Computed values

NiO2 in P63mc, sheet, 4 layers | rVV10 | EA: 7.2 eV
Hf2TiV2Se10 in P-3m1, neutral Li interstitial, 45-atom cell | r²SCAN+D3(BJ) | mean density of states in a window of roughly ±0.4 eV centred on E_F: 0.430 states/eV per atom | degree of spin polarisation around E_F: 54.26 % | total spin moment per cell: 6.671 Bohr magnetons | highest spin moment of any atom: 1.532 Bohr magnetons